Simulation summary

According to ωB97X-D3(BJ), the protonolysis reaction WBr5(g) + PH3(g) → W(PH2)Br4(g) + HBr(g) has an entropy of activation at 298 K and 1 bar (doublet pathway, from separated reactants) of -159.5 J/(mol K) and a ZPE(TS) − ΣZPE(isolated reactants) for the doublet path of -0.8 kJ mol⁻¹. According to ωB97X-D3(BJ), the gas-phase addition OsO4 + HBr → OsO3(OH)Br has a S(TS) − S(separated reactants) at 298 K and 1 bar on the singlet spin surface of -128.3 J/(mol K) and a ΔZPVE from the separated reactants to the singlet TS of 0.3 kJ mol⁻¹. According to ωB97X-D3(BJ), the gas-phase reaction CoCp2 + Si(OCH3)(OSiH3)3 → Co(CH3O)Cp + Si(OSiH3)3(cyclo[CHCHCHCHCH]) (second reactant: a molecular model of a methoxy group; surface modeled: silica) (remark: another of the model's groups binds in the highest saddle, which may lie too low) has a ΔS≠ at 298 K and 1 bar, quartet spin surface, from separated reactants of -223.7 J/(mol K) and a ΔZPE‡ (quartet path, from separated reactants) of 5.3 kJ mol⁻¹. According to ωB97X-D3(BJ), the gas-phase reaction Hf(N(CH3)2)3Cp + HOSiH2OSiH2OH → Hf(OSiH2OSiH2OH)(N(CH3)2)2Cp + HN(CH3)2 (path: direct proton transfer from the second OH; second reactant: a molecular model of a pair of neighbouring silanols; surface modeled: silica) has a S(TS) − S(separated reactants) at 298 K and 1 bar on the singlet spin surface of -249.3 J/(mol K) and a ΔZPVE from the separated reactants to the singlet TS of 12.1 kJ mol⁻¹.